Simulation summary

| Formula | Space group | Case | Functional | Size of cubic forces relative to harmonic forces in per cent for classical thermal motion | Percentage contribution of four-phonon processes to the scattering of heat-carrying phonons | Tunnelling contribution as a percentage of thermal conductivity |
|---|---|---|---|---|---|---|
| reidite (ZrSiO4) | I4_1/a | evaluated at temperature T = 600 K | DFT (r2SCAN) | 16 | 5 | 8 |
| Ba2 Bi1 Mg1 Sb1 | Cmc2_1 | evaluated at temperature T = 600 K | r2SCAN+rVV10 | 27 | 13 | 12 |
| SrSi7P10 | P1 | at 300 K | DFT (r2SCAN) | 15 | 15 | 12 |
| P2 S7 | P-1 | evaluated at temperature T = 300 K | r2SCAN+rVV10 | 16 | 12 | 10 |